Calculated properties

alpha-quartz SiO2, substitutional fluorine on the oxygen site complexed with a fluorine interstitial defect, charge -1, spin 1/2, about C1 symmetry, nucleus: Si with 3 O at 1.63 to 1.65 Å, with the most spin
functional: PBEsol on HSE06 geometries
remark: this charge is never the stable one
integrated spin magnetization in the atom's Voronoi volume: 0.534 electrons

c-In2O3, indium vacancy, charge +2, spin 3/2, on the In site with 6 O at a mean 2.19 Å, about C2 symmetry, nucleus: O with 3 In at 2.17 to 2.27 Å, with the most spin, mean of 2 alike
functional: DD-PBE0 on HSE06 geometries
remark: a lower, rearranged state exists; the state is in doubt; the ground state is unsure
a_iso(¹⁷O): -15.5 MHz
anisotropic ¹⁷O hyperfine coupling constant b (A∥ = a + 2b): -43.5 MHz
¹⁷O nuclear quadrupole coupling e²Qq/h: -14.5 MHz
integrated spin magnetization in the atom's Voronoi volume: 0.907 electrons

gaseous PdO⁻, doublet, anion of: palladium monoxide
functional: ωB97X-D3(BJ)
ZPE: 0.035 eV
harmonic wavenumber (ωe): 563 cm⁻¹

gaseous GaH2(SiH3)
functional: PBE0-D3(BJ)
Ga-H bond distance, center to ligand: 1.558 Å
Ga-Si bond distance, center to ligand: 2.401 Å
IAO charge on the central Ga: 0.37 e
Q_Bader of the central Ga: 0.89 e